DFT results

Within rev-vdW-DF2, formation of cyclo[C(CH2CH3)CH2CH2CH2CHCH]* and H* from cyclo[C(CH2CH3)CH2CH2CH2CH2CH]* on the Mo(110) facet (remark: not checked against measurements) is found to have a reaction energy (each species adsorbed separately) of -0.54 eV.
Within RPBE//rev-vdW-DF2, the reaction NH3* → NH2* + H* on Ru(0001) precovered with 1.3 dmbd per nm² (1.59 nm² cell, dmbd: 2,3-dimethylbutadiene) (remark: not checked against measurements) is found to have a reaction energy (each species adsorbed separately) of -0.05 eV.